{"compound": "PbCa₂SrTe₄", "space_group": "P2/m, #10", "system": "neutral interstitial H (Hᵢ), 32-atom supercell", "method": "HSE12s", "remark": "doubtful", "computed maximum gap around the Fermi energy [eV]": 0.975}
{"compound": "MoW₅N₆", "space_group": "P3m1, #156", "system": "neutral W vacancy defect (Vac_W) (site 5 of 5), 48-atom supercell", "method": "r2SCAN+SOC", "electronic DOS in a window of about ±0.4 eV centered on the Fermi energy [states/eV per atom]": 0.577}
{"compound": "ScSbSe₃", "space_group": "P2₁/m, #11", "method": "vdW-DF-C09", "remark": "doubtful: it includes the strain energy of another functional's geometry", "formation energy from the elements [eV atom⁻¹]": -1.02}
{"compound": "Hf₆N₅", "space_group": "C2/m, #12", "system": "neutral interstitial H (Hᵢ), 33-atom supercell", "method": "r²SCAN", "maximum host-atom displacement Δr_max [Å]": 0.038}